First-principles data

Within PBEsol + spin-orbit coupling, BaPt2Ga4 in Immm, no. 71 is found to have a phonon energy below which half of the resistivity at 77 K lies of 9.9 meV.

Within r2SCAN+U, BaWF6 in C2/m, no. 12 (remark: has imaginary modes) is found to have a most imaginary phonon frequency of -53 cm-1 and a highest phonon frequency of 628 cm-1.